DFT results

Compound & Space group & Theory & Volume [Å³/atom] \\
\hline
monoclinic HfK$_2$Br$_4$Cl$_2$ & C2/m & r2SCAN+rVV10 & 30.1 \\